HSE06 run on tetragonal Ca4Ir(001) slab [I41/amd, tetragonal], 6.1 Å thick finished: calculated band-gap energy = 0.00 eV
PBEsol run on orthorhombic ordered Ta0.5Nb1.5C [Pmn21, orthorhombic] finished: average DOS within approximately ±0.4 eV of the Fermi level = 0.403 states/eV per atom, Hill shear modulus = 134.8 GPa, modulus of elasticity (Hill average) = 342.7 GPa, Poisson's ratio (Voigt–Reuss–Hill average) = 0.272, longitudinal sound velocity v_l (polycrystalline) = 6.636 km/s, transverse sound velocity v_t of the polycrystalline aggregate = 3.716 km/s